First-principles data

* hexagonal germanium oxide, Y$_{\mathrm{Ge}}$-N$_{\mathrm{O}}$, charge +1, spin 1/2, about C1 symmetry, nucleus: Ge with 3 O at 1.73 to 1.79 Å and 1 N at 1.89 Å, part of the defect, 1.89 Å from the atom with the most spin: HSE06 (remark: a lower, rearranged state exists; the isotropic part lacks core polarization) isotropic ⁷³Ge hyperfine constant 19.0 MHz, uniaxial part (A∥ − A$_{iso}$)/2 of the Ge-73 hyperfine tensor 0.56 MHz
* zincblende SiGe in F-43m, point defect Ta$_{\mathrm{Si}}$, an ordered alloy, charge 0, spin 1/2, about D2d symmetry, nucleus: Ge with 3 Si at 2.39 to 2.40 Å and 1 Ta at 2.53 Å, 2.53 Å from the atom with the most spin, mean of 4 alike: HSE06 (remark: the isotropic part lacks core polarization) isotropic ⁷³Ge hyperfine constant 14.6 MHz, uniaxial part (A∥ − A$_{iso}$)/2 of the Ge-73 hyperfine tensor 0.60 MHz
* diamond-cubic germanium in Fd-3m, V$_{\mathrm{Ge}}$-C$_{\mathrm{Ge}}$, at the measured lattice, charge -1, spin 1/2, about Cs symmetry, nucleus: Ge with 4 Ge at 2.44 to 2.48 Å, 3.55 Å from the atom with the most spin, mean of 2 alike: HSE06 (remark: sensitive to the k-mesh; rough, as it's sensitive to the k-mesh; the isotropic part lacks core polarization) isotropic ⁷³Ge hyperfine constant -14.8 MHz, uniaxial part (A∥ − A$_{iso}$)/2 of the Ge-73 hyperfine tensor -2.89 MHz